| crystal | space group | functional | average volume per atom [Å3/atom] |
|---|---|---|---|
| ErOCl | No. 186 | r2SCAN+rVV10 | 18.5 |